Simulation summary

At the SCAN level, NiCoRuSi6 [P3m1] (remark: doubtful: it includes the strain energy of another functional's geometry) shows an enthalpy of formation of -0.4 eV atom⁻¹. According to LDA, Ga3PdLa [I-4m2] has an enthalpy of formation of -0.7 eV atom⁻¹. At the PET-OMAD-S (machine-learned potential) level, InB5N3As3 [Cm] shows an enthalpy of formation of -0.2 eV atom⁻¹. At the LDA level, NiCuSrAs2 [I-4m2] (remark: doubtful: it includes the strain energy of another functional's geometry) shows an enthalpy of formation of -0.6 eV atom⁻¹. According to PBE, TaScSr2O6 [P4/mmm] (remark: doubtful: it includes the strain energy of another functional's geometry) has an enthalpy of formation of -3.3 eV atom⁻¹. According to PBE, NiFe3Na3O8 [R-3m] (remark: doubtful: it includes the strain energy of another functional's geometry) has an enthalpy of formation of -1.3 eV atom⁻¹. At the PBEsol level, Tl2SiF6 [Fm-3m] shows an enthalpy of formation of -2.6 eV atom⁻¹. At the r2SCAN level, Ba2CaHf3O9 [Cmmm] (remark: doubtful: it includes the strain energy of another functional's geometry) shows an enthalpy of formation of -3.6 eV atom⁻¹.